Simulation summary

RhCuF8 in Imm2
functional: SevenNet-l3i5 (machine-learned potential)
average volume per atom: 14 Å³ per atom

In3P2As in Cm
functional: GFN1-xTB (tight binding)
average volume per atom: 27 Å³ per atom

InAlN2 in P3m1
functional: PET-MAD-S 1.6 (machine-learned potential)
average volume per atom: 13 Å³ per atom

Nb2Br5Cl3 in Cm
functional: PET-MAD-S 1.6+D3(BJ) (machine-learned potential)
average volume per atom: 27 Å³ per atom